Computed values

Compound, Symmetry, Theory, Remark, Energy of mixing from LaGaO3 and YGaO3 in the I4/mcm structure [meV/atom]
LaYGa2O6 (lanthanum yttrium gallium oxide), #121, MACE-MPA-0 (machine-learned potential), doubtful: the cell and its end members may not have kept one structure, -5.758